At the r2SCAN+rVV10 level, NdGa2(0001) grown on Ge2As2Te5(0001) shows a minimum distance across the interface d_min of 3.20 Å and an interface dipole Δ of -0.671 eV.
According to r2SCAN+rVV10, the SnSb2Te4/PtSeTe vdW heterojunction has an areal binding energy of 15.0 meV Å⁻², an interface spacing of 3.64 Å and an interface dipole Δ of 0.0569 eV.
At the r2SCAN+rVV10 level, NdTe(100) grown on InGaSb2(001) [zincblende (100)] (remark: this method failed a lab check: work of separation) shows an ideal work of separation of 1.20 J/m2.
At the r2SCAN+rVV10 level, Fm-3m Ir(110) on Cmcm YGe3(010) shows an ideal work of separation of 4.87 J/m2, a minimum distance across the interface d_min of 2.53 Å and a contact potential of 2.37 eV.
According to DFT (r2SCAN), Ga3Al on amorphous ZrO2 (remark: a learned potential made the glass) has a metal work function after separation from the dielectric of 4.12 eV and an unrelaxed W_sep of 1.35 J/m2.
According to r2SCAN+rVV10 with HSE06 band edges, a Cr3Si(111)/ilmenite-type CaSnO3(0001) stack (remark: this method failed a lab check: a barrier's change between two metals on one substrate) has an n-type SBH of -0.0850 eV and a p-type SBH of 4.89 eV.
At the r2SCAN+rVV10 level, rock-salt NbN(100) grown on Bi2GeTe4(0001) (remark: this method failed a lab check: work of separation) shows an ideal work of separation of 0.628 J/m2.
According to r2SCAN+rVV10, Ag2GeS3(100) grown on CuGaS2(101) has an ideal work of separation of 0.488 J/m2, a minimum distance across the interface d_min of 2.21 Å and an interface dipole Δ of -0.189 eV.